## RbNdO2 [R-3m]
DFT-r2SCAN results
remark: 4f moments left out
net moment: 0.00 μB/atom